r2SCAN+D3(BJ) run on ordered Cs0.25Rb0.5K0.25H (Cmmm) finished: hole mass (harmonic mean over directions) = 0.921 m_e, energy of mixing from Rb3KH4 and Cs3KH4 in the Cmmm structure = 0.347 meV/atom
PBEsol run on Sn8PbSi (I-4) finished: bulk modulus = 43 GPa
PBEsol run on Hf2PbGeO8 (Cmmm) finished: lowest optical phonon at the zone centre (negative if imaginary) = 84.62 cm⁻¹
PBEsol run on NbCoPd (Imm2) (remark: without LO-TO splitting) finished: top optical phonon = 233 cm-1
MACE-MPA-0 (machine-learned potential) run on ScSbSe (P4/nmm), uniaxial strain ∥ [001]: +4.5% finished: volume = 25.0 Å³/atom
r²SCAN run on PtAl3 (P63/mmc) finished: volume = 15.8 Å³/atom
PBEsol run on In7NAs6 (R3) finished: volume = 25.9 Å³/atom
HLE16 run on Ba2HfS4 (I4/mmm), (001) in-plane biaxial strain of -2.25% finished: theoretical band gap = 1.11 eV
HSE06 run on FeB-type MnB (Pnma), -1% biaxial strain in the (100) plane finished: net moment = 1.53 μB/atom; vs observed: unstrained MnB (Pnma): saturation moment per atom 0.96 μB (0 K)
r²SCAN run on Hg4MgSe4Te (Imm2) finished: volume = 30.2 Å³/atom
LDA run on InSn (P4/mmm), uniaxial strain ∥ [100]: +2% (remark: doubtful: the k-mesh, or the interpolation on it, may be too coarse) finished: energy relative to the unstrained cell = 2.674 meV/atom, uniaxial stress, positive in tension = 1.498 GPa
PBEsol run on CrTi2SiC4 (P3m1) (remark: without LO-TO splitting) finished: top optical phonon = 756 cm-1
PET-OMAD-S (machine-learned potential) run on Ga2AlP2N (I-4m2) finished: bulk modulus = 103 GPa
LDA run on Pb3C2Ge (Imm2) finished: density of states within about 0.2 eV of the Fermi level = 0.103 states/eV per atom
r2SCAN+rVV10 run on K2ScInCl6 (R-3) (remark: doubtful) finished: hole mass (harmonic mean over directions) = 1.104 m_e
LDA (VWN) run on Zr6Al2GaN3 (C2/m) finished: density of states within about 0.4 eV of the Fermi level = 0.378 states/eV per atom
HSE06 run on Ti3Ge (I4/mmm) finished: energy of formation = -0.43 eV/atom
rev-vdW-DF2 run on ScLaPt2Al2 (P-3m1), at 12 GPa (remark: without LO-TO splitting) finished: top optical phonon = 366 cm-1
mTASK run on Sr2AuN (R-3m) (remark: doubtful) finished: hole mass (harmonic mean over directions) = 2.233 m_e
HSE06 run on chalcopyrite ZnSnN2 (I-42d), at 2.5 GPa finished: change in volume = -1.572 %
PBEsol run on LaPd3Au2 (P6/mmm) finished: bulk modulus = 144 GPa
optB88-vdW run on double perovskite Ba2CdWO6 finished: theoretical smallest direct gap = 3.135 eV
PBEsol run on VCo3Ga4 (P4/mmm) finished: bulk modulus = 189 GPa
PET-MAD-S 1.6 (machine-learned potential) run on BaCuInSn2 (Imm2) finished: energy of formation = -0.47 eV/atom
PBEsol run on ZrIrZnIn (F-43m) finished: energy of formation = -0.45 eV/atom
DSH run on caesium chloride (CsCl) (P6_3/mmc) finished: theoretical band gap = 8.56 eV; vs observed: CsCl (Pm-3m): band gap 8.3 eV
MEAM (force field) run on L12 TiNi3 (Pm-3m) (remark: without LO-TO splitting) finished: top optical phonon = 308 cm-1
r²SCAN run on ordered Cs0.5Rb1.5KAs (P3m1), at p = 1 GPa finished: lowest optical phonon at the zone centre (negative if imaginary) = 39.22 cm⁻¹
PET-MAD-S 1.6 (machine-learned potential) run on Cd2Be4S3Se3 (P3m1) finished: volume = 19.2 Å³/atom
optB88-vdW run on WTaCu2 (P-6m2) finished: theoretical band gap = 0.00 eV
r²SCAN run on Sr2LuBiO6 (Fm-3m) finished: density = 7.309 g/cm³, mean distance to the nearest neighbour = 2.255 Å, lattice constant a = 8.413 Å, mean distance from Sr to its 12 nearest neighbours = 2.975 Å
PBEsol run on LiTaIrIn (F-43m) finished: static permittivity = 33.4